First-principles data

* ordered Mg₀.₅Zn₀.₅O (P4̄m2): GW (G₀W₀@PBEsol) computed band gap 3.7 eV; vs lab value: Mg0.5Zn0.5O (alloy): band gap 4.5 eV (film, metastable solid solution)